Simulation summary

Na$_6$(PO$_4$)$_2$·H$_2$O(101) surface (space group C2/c), terminated by NaO over Na / r2SCAN / filled surface states above valence top: 0.64 eV / empty surface states below conduction bottom: 0.38 eV / tensile surface stress averaged over directions: 0.6 N/m
AlRbF$_4$(101) surface (space group P4/mbm), terminated by a half layer of F over a half layer of F, RbAl, 2 F, 2 F and RbAl / r2SCAN / filled surface states above valence top: 0.70 eV / empty surface states below conduction bottom: 0.36 eV / tensile surface stress averaged over directions: 0.1 N/m
PrZnSbO (space group P4/nmm), (101) surface, ending in Pr over ZnO / r2SCAN (remark: 4f levels left out) / filled surface states above valence top: 0.20 eV / tensile surface stress averaged over directions: 0.2 N/m
Rb2CuBr3 (space group Pnma), (001) surface, ending in Rb over Br / r2SCAN+rVV10 / filled surface states above valence top: 0.26 eV / tensile surface stress averaged over directions: -0.1 N/m
InScBa$_2$S$_5$(010) surface (space group Cmc2$_1$), terminated by S over InS / r2SCAN+rVV10 / filled surface states above valence top: 0.70 eV / tensile surface stress averaged over directions: 0.6 N/m
W$_2$InLiO$_8$(130) surface (space group C2/c), terminated by O (out of LiO) over a half layer of O, a half layer of In$_2$W$_2$O$_2$, O, a half layer of O, O, O, Li (out of LiO) and WO / r2SCAN / filled surface states above valence top: 0.23 eV / tensile surface stress averaged over directions: 0.5 N/m
monoclinic Gd$_2$O$_3$(100) surface, terminated by a half layer of O over GdO / r2SCAN / filled surface states above valence top: 0.36 eV / tensile surface stress averaged over directions: -0.2 N/m
ordered Mg$_{0.75}$Zn$_{0.25}$O(01$\bar{1}$8) surface (space group R$\bar{3}$m), terminated by Mg$_3$ZnO$_4$ over Mg$_3$ZnO$_4$ / r2SCAN / filled surface states above valence top: 0.11 eV / empty surface states below conduction bottom: 0.55 eV / tensile surface stress averaged over directions: 3.7 N/m
Mg$_3$PdO$_8$B$_2$(11$\bar{1}$) surface (space group C2/m), terminated by O over 2 O / r2SCAN / filled surface states above valence top: 0.58 eV / empty surface states below conduction bottom: 0.64 eV / tensile surface stress averaged over directions: 0.4 N/m
Y2MoO6 (space group P42/mnm), (100) surface, ending in O over 2 O / r2SCAN / filled surface states above valence top: 0.23 eV / tensile surface stress averaged over directions: -0.1 N/m
ScCuOSe(102) surface (space group P4/nmm), terminated by CuO over Se / r2SCAN / filled surface states above valence top: 0.67 eV / tensile surface stress averaged over directions: 1.5 N/m
MnCaF$_5$(10$\bar{2}$) surface (space group C2/c), terminated by F over CaMnF$_3$ / r2SCAN+U / filled surface states above valence top: 0.26 eV / tensile surface stress averaged over directions: 0.3 N/m
Mn$_2$Na$_3$SbO$_6$(131) surface (space group C2/m), terminated by O over Na$_3$Mn$_2$SbO$_4$ / r2SCAN+U / filled surface states above valence top: 0.21 eV / empty surface states below conduction bottom: 0.33 eV / tensile surface stress averaged over directions: 1.8 N/m
Ru$_2$PtBa$_6$O$_{12}$Cl$_2$(10$\bar{1}$0) surface (space group P$\bar{3}$m1), terminated by Ba$_3$OCl over O / r2SCAN / filled surface states above valence top: 0.21 eV / tensile surface stress averaged over directions: 0.7 N/m
cubic Sc$_2$O$_3$(201) surface (space group Ia$\bar{3}$), terminated by O over Sc, ScO$_2$, 2 O and O / r2SCAN / filled surface states above valence top: 0.75 eV / empty surface states below conduction bottom: 0.11 eV / tensile surface stress averaged over directions: -0.7 N/m
PdAs$_2$F$_{12}$(01$\bar{1}$) surface (space group P$\bar{1}$), terminated by F over F and F / r2SCAN+rVV10 / filled surface states above valence top: 0.16 eV / tensile surface stress averaged over directions: 0.0 N/m
GeAs$_2$Se$_4$(10$\bar{1}$4) surface (space group R$\bar{3}$m), terminated by a half layer of Ge over Se / r2SCAN+rVV10 / filled surface states above valence top: 0.16 eV / tensile surface stress averaged over directions: -0.5 N/m
AuLiS(111) surface (space group Fddd), terminated by a half layer of Au over Li / r2SCAN / filled surface states above valence top: 0.13 eV / empty surface states below conduction bottom: 0.28 eV / tensile surface stress averaged over directions: -0.3 N/m
alpha-CoC$_4$N$_6$(010) surface, terminated by N over 2 C / r2SCAN / filled surface states above valence top: 0.16 eV / tensile surface stress averaged over directions: 0.3 N/m
C$_8$H$_2$Mn$_2$O$_6$(02$\bar{2}$1) surface (space group R$\bar{3}$), terminated by a half layer of O over O, a half layer of O, C, H, Mn, HO, Mn, HC, O, C, C$_2$O$_2$, 2 C, MnC, C, O, CO, 2 C, 2 C, CO, O, C, MnC, 2 C, C$_2$O$_2$, C, O, HC, Mn, HO, Mn, H, C, 2 O, O, O, 2 O and C / r2SCAN+rVV10 / filled surface states above valence top: 0.38 eV / empty surface states below conduction bottom: 0.30 eV / tensile surface stress averaged over directions: 0.3 N/m
Sr$_6$BiAlB$_6$O$_{18}$(10$\bar{1}$1) surface (space group R$\bar{3}$), terminated by a half layer of AlO$_2$ over O / r2SCAN / filled surface states above valence top: 1.16 eV / empty surface states below conduction bottom: 1.00 eV / tensile surface stress averaged over directions: -0.1 N/m
Gd2B4O9 (space group P-1), (010) surface, ending in O over Gd / r2SCAN / filled surface states above valence top: 0.40 eV / tensile surface stress averaged over directions: 1.0 N/m
MnNiY$_2$O$_6$(10$\bar{1}$) surface (space group P2$_1$/c), terminated by O over O and O / r2SCAN+U / filled surface states above valence top: 0.21 eV / empty surface states below conduction bottom: 0.63 eV / tensile surface stress averaged over directions: 1.5 N/m
GaSrH$_5$(001) surface (space group Pnma), terminated by H (out of GaH$_3$) over GaH$_2$ (out of GaH$_3$) and 2 H / r2SCAN / filled surface states above valence top: 0.72 eV / tensile surface stress averaged over directions: 0.6 N/m
BaTa2O6 (space group Pmma), (001) surface, ending in half a plane of O over O / r2SCAN / filled surface states above valence top: 0.13 eV / tensile surface stress averaged over directions: 2.7 N/m
CaNiSi2O6 (space group C2/c), (010) surface, ending in half a plane of O over Ca / r2SCAN+U / filled surface states above valence top: 0.20 eV / empty surface states below conduction bottom: 1.22 eV / tensile surface stress averaged over directions: 1.1 N/m
Zn$_2$PN$_3$(110) surface (space group Cmc2$_1$), terminated by a half layer of Zn over N / r2SCAN / filled surface states above valence top: 0.25 eV / empty surface states below conduction bottom: 0.60 eV / tensile surface stress averaged over directions: 0.0 N/m
Sr5V3O13 (space group P63/m), (10-11) surface, ending in half a plane of O over half a plane of Sr, O, half a plane of O and SrVO / r2SCAN / filled surface states above valence top: 0.28 eV / tensile surface stress averaged over directions: 0.0 N/m
GaYF$_6$(110) surface (space group Fm$\bar{3}$m), terminated by 2 F over YGaF$_2$ / r2SCAN / filled surface states above valence top: 2.92 eV / empty surface states below conduction bottom: 0.33 eV / tensile surface stress averaged over directions: -0.3 N/m
HgCs$_2$O$_2$(110) surface (space group I4/mmm), terminated by HgCs2O2 over HgCs2O2 / r2SCAN+rVV10 / filled surface states above valence top: 0.20 eV / tensile surface stress averaged over directions: 0.4 N/m
Sc$_2$MgO$_4$(100) surface (space group Fd$\bar{3}$m), terminated by a half layer of Mg over Sc$_2$O$_4$ / r2SCAN / filled surface states above valence top: 0.50 eV / tensile surface stress averaged over directions: 0.3 N/m
bismuthinite (Bi$_2$S$_3$) (space group Pnma), (201) slab, terminated by S over 2 Bi / r2SCAN+rVV10 / filled surface states above valence top: 0.14 eV / empty surface states below conduction bottom: 0.13 eV / tensile surface stress averaged over directions: 0.0 N/m